DFT results

When a C–C defect pair (C_i–C_i) in 4H-SiC (P63mc) (most stable geometry for each charge state) is calculated with HSE06 (remark: not checked against measurements), the relaxation volume ΔV_rel of the +2 charge state, Fermi energy at the valence band edge is 19.2 Å³, the relaxation volume for q = +2, EF at the CBM is 20.0 Å³, the strain derivative of the defect formation energy, dE_f/dε, for biaxial tension in the (001) plane, q = +2, EF at the VBM is -762 meV/%, the lowest slope of formation energy vs. tensile strain among defect orientations, uniaxial stress along [100], charge +2, Fermi level at the valence band maximum is -404 meV/% and the max ∂E_form/∂ε for [100] uniaxial stress, tension positive, maximum taken over orientations, charge state q = +2, εF = VBM is -95 meV/%.